DFT results

| crystal | symmetry | functional | result |
|---|---|---|---|
| BeGaI₃ | Ama2 | r²SCAN+rVV10 | ⟨q_Bader⟩(Be) 1.61 e; ⟨q_Bader⟩(Ga) 0.57 e; ⟨q_Bader⟩(I) -0.73 e |
| ZnInGaBr₄ | P2₁/m | r²SCAN+rVV10 | ⟨q_Bader⟩(Zn) 1.00 e; ⟨q_Bader⟩(In) 0.77 e; ⟨q_Bader⟩(Ga) 0.69 e; ⟨q_Bader⟩(Br) -0.61 e |
| ordered Hf₀.₅Zr₀.₅As₀.₅P₀.₅ | P6₃mc | r²SCAN | ⟨q_Bader⟩(Hf) 1.74 e; ⟨q_Bader⟩(Zr) 1.67 e; ⟨q_Bader⟩(As) -1.51 e; ⟨q_Bader⟩(P) -1.91 e |
| Y12Cr5C15 | P-62m | r²SCAN | ⟨q_Bader⟩(Y) 1.79 e; ⟨q_Bader⟩(Cr) 0.53 e; ⟨q_Bader⟩(C) -1.61 e |
| LaRhSi | P4/nmm | r²SCAN | ⟨q_Bader⟩(La) 1.25 e; ⟨q_Bader⟩(Rh) -0.98 e; ⟨q_Bader⟩(Si) -0.27 e |
| Sr₃YZn₄ | P4/mmm | r²SCAN | ⟨q_Bader⟩(Sr) 1.23 e; ⟨q_Bader⟩(Y) 1.47 e; ⟨q_Bader⟩(Zn) -1.29 e |
| ScPd₁₄Au | P4/mmm | r²SCAN | ⟨q_Bader⟩(Sc) 1.66 e; ⟨q_Bader⟩(Pd) -0.11 e; ⟨q_Bader⟩(Au) -0.16 e |
| calcium ferrite-type NaRh₂O₄ | - | r²SCAN | ⟨q_Bader⟩(Na) 0.88 e; ⟨q_Bader⟩(Rh) 1.48 e; ⟨q_Bader⟩(O) -0.96 e |
| BaEuSn | Pnma | r²SCAN | ⟨q_Bader⟩(Ba) 1.15 e; ⟨q_Bader⟩(Eu) 1.10 e; ⟨q_Bader⟩(Sn) -2.25 e |
| Sc₃RhGa₂AlGe₂ | Amm2 | r²SCAN | ⟨q_Bader⟩(Sc) 1.52 e; ⟨q_Bader⟩(Rh) -2.22 e; ⟨q_Bader⟩(Ga) -0.12 e; ⟨q_Bader⟩(Al) 1.55 e; ⟨q_Bader⟩(Ge) -1.83 e |
| ScAu₃Zn₂ | P3̄m1 | r²SCAN | ⟨q_Bader⟩(Sc) 1.68 e; ⟨q_Bader⟩(Au) -0.89 e; ⟨q_Bader⟩(Zn) 0.50 e |
| Au₈GeSb₂ | C2/m | r²SCAN | ⟨q_Bader⟩(Au) -0.25 e; ⟨q_Bader⟩(Ge) 0.61 e; ⟨q_Bader⟩(Sb) 0.68 e |
| Hf₂Ni₉Ge | P4/mmm | r²SCAN | ⟨q_Bader⟩(Hf) 1.60 e; ⟨q_Bader⟩(Ni) -0.38 e; ⟨q_Bader⟩(Ge) 0.18 e |
| Th₅Sn₄ | P6₃/mcm | r²SCAN | ⟨q_Bader⟩(Th) 1.16 e; ⟨q_Bader⟩(Sn) -1.45 e |
| Mg₂VO₃(PO₄) | Cm | r²SCAN | ⟨q_Bader⟩(Mg) 1.78 e; ⟨q_Bader⟩(V) 2.34 e; ⟨q_Bader⟩(P) 3.89 e; ⟨q_Bader⟩(O) -1.40 e |
| U₄RhGa₁₂ | Im3̄m | r²SCAN | ⟨q_Bader⟩(U) 1.27 e; ⟨q_Bader⟩(Rh) -0.91 e; ⟨q_Bader⟩(Ga) -0.35 e |
| KSO₂Br | Pmmn | r²SCAN+rVV10 | ⟨q_Bader⟩(K) 0.89 e; ⟨q_Bader⟩(S) 2.31 e; ⟨q_Bader⟩(Br) -0.55 e; ⟨q_Bader⟩(O) -1.32 e |
| Li3Ca2PaSe6 | C2/m | r²SCAN | ⟨q_Bader⟩(Li) 0.91 e; ⟨q_Bader⟩(Ca) 1.49 e; ⟨q_Bader⟩(Pa) 2.19 e; ⟨q_Bader⟩(Se) -1.32 e |
| C₁₂H₁₅Cl₂CoN₄O | P1̄ | r²SCAN+rVV10 | ⟨q_Bader⟩(Co) 1.29 e; ⟨q_Bader⟩(C) 0.24 e; ⟨q_Bader⟩(O) -1.23 e; ⟨q_Bader⟩(N) -1.22 e; ⟨q_Bader⟩(H) 0.22 e; ⟨q_Bader⟩(Cl) -0.69 e |
| BaInBi | Pnma | r²SCAN+rVV10 | ⟨q_Bader⟩(Ba) 1.23 e; ⟨q_Bader⟩(In) -0.13 e; ⟨q_Bader⟩(Bi) -1.10 e |
| Ca₂CuGe | P2₁/m | r²SCAN | ⟨q_Bader⟩(Ca) 1.34 e; ⟨q_Bader⟩(Cu) -1.02 e; ⟨q_Bader⟩(Ge) -1.66 e |
| Y₂NiAu₃ | Pmm2 | r²SCAN | ⟨q_Bader⟩(Y) 1.81 e; ⟨q_Bader⟩(Ni) -0.49 e; ⟨q_Bader⟩(Au) -1.05 e |
| La₂Pt₃CuGe₄ | P4̄m2 | r²SCAN | ⟨q_Bader⟩(La) 1.64 e; ⟨q_Bader⟩(Pt) -1.22 e; ⟨q_Bader⟩(Cu) -0.10 e; ⟨q_Bader⟩(Ge) 0.12 e |
| CaYZn2 | P4/mmm | r²SCAN | ⟨q_Bader⟩(Ca) 1.30 e; ⟨q_Bader⟩(Y) 1.47 e; ⟨q_Bader⟩(Zn) -1.38 e |